GGA-PBEsol gives the band of the symmetric Si-Cl stretch of Cl bonded to Si (one mode per cell) at the reacting site after the step SiH2Cl2(g) → SiHCl2* + H* (at neighbouring atoms of two dimers in one row (bare Ge and bare Ge)) on bare silicon (001) surface with a 2×1 reconstruction (computational cell 2.4 nm² in area) (remark: the product may have lower forms) an ω_harm of 505 cm^-1.
HSE predicts that an Au_In center in ZB indium phosphide (net magnetization 3 μB (q = +1), 2 μB (q = 0)) (remark: the spin is unsure; such values missed their lab check) has a lattice relaxation energy in charge state +1, starting from the relaxed structure of charge state 0 of 0.14 eV, a S (q = +1, from the q = 0 geometry) of 12, an energy of the effective phonon mode at charge +1, 1D configuration coordinate for the +1/0 transition of 10 meV, a lattice relaxation energy in charge state 0, starting from the relaxed structure of charge state +1 of 0.15 eV, a S (q = 0, from the q = +1 geometry) of 12 and an energy of the effective phonon mode at charge 0, 1D configuration coordinate for the +1/0 transition of 11 meV.
HSE06-D3(BJ)//r2SCAN+rVV10 gives the reaction O-H* + Hf(NMe2)4 → O-Hf(NMe2)3* + HNMe2 (Hf(NMe2)4 = tetrakis(dimethylamido)hafnium) at a full inhibitor layer of aniline (bound by aniline + OH* → C6H6N* + H2O; 3.9 per nm²), less one molecule per cell, on amorphous Ta2O5 with 4.7 OH per nm² (1.27 nm² cell) (remark: not checked against measurements; one patch of a glass that a learned potential made; the slab has a lower form) an adsorbed-product state energy with respect to the isolated reactants of -1.77 eV and an overall reaction energy, separated reactants to separated products of -1.43 eV.
rev-vdW-DF2 predicts that the reaction Mo(N(CH3)2)4* → Mo(CH3NCH2)(N(CH3)2)3* + H* on Mo(110) precovered with 9.1 NH per nm² (slab area 1.75 × 10⁻¹⁴ cm² per cell) (remark: this method missed its lab check on clean surfaces' barriers; the layer rearranges into a higher form than its reference, and a lower one may exist) has an activation energy (E_a) relative to the adsorbed reactant state of 0.45 eV, a transition-state level on the energy profile, with the gas-phase reactant as zero of -0.81 eV and a difference in gas-referenced transition-state energy between the covered and clean surfaces (covered − clean) of 2.80 eV.